At the rev-vdW-DF2//r²SCAN+rVV10 level, the etch step (*NH)(*O)2SiF + HF(g) + H2O(g) → (*O)2SiF2···*NH2 + H2O(g) (HF adding across the Si-N back bond, with H2O as the proton's relay; NH in place of one of the site's O neighbours) on α-cristobalite SiO2(101) with 4.9 single silanols per nm² (1.63 nm² cell) (remark: r2SCAN+rVV10 missed its lab check on barriers) shows a barrier height measured from the adsorbed state of 0.91 eV, a TS energy relative to separated reactants of -0.24 eV and a barrier for the reverse step, starting from the adsorbed products of 0.64 eV.

At the CCSD(T)//ωB97X-D3(BJ) level, the gas-phase dissociation 1,3-C4F6 → CF2CFCFCF + F (parent molecule: hexafluoro-1,3-butadiene) (remark: not checked against measurements) shows a bond dissociation energy at 0 K of 5.46 eV.

According to HSE06 ΔSCF, a Si atom (bonded to 1 H at 1.58 Å, 1 O at 1.63 Å and 2 Si at 2.34 to 2.37 Å; bonded to the added H; 2.4 Å into the Si from the interface) at interstitial H (charge +1; 1.9 Å into the Si from the interface) in a stack of model structure 2 for the SiO2-on-Si(001) system (remark: atoms' shifts narrowly missed their lab check; one small model of the interface; the frozen core made Si's shifts 12% too large in test molecules) has a change in the same atom's Si 2p binding energy on introducing the defect of 1.19 eV.

According to r²SCAN+rVV10, the reaction H* + H* → H2(g) (recombinative desorption) at neighbouring atoms of two dimers in one row (Ge-H and Ge-H) on otherwise bare Ge(001)-(2×1) strained −3.0% in plane (2.41 nm² slab cell) (remark: this method missed its lab check on barriers; a state with two lone dangling bonds may have a lower, spin-polarized form) has a reaction barrier of 1.82 eV and a ΔE‡_rev (adsorbed products) of 0.78 eV.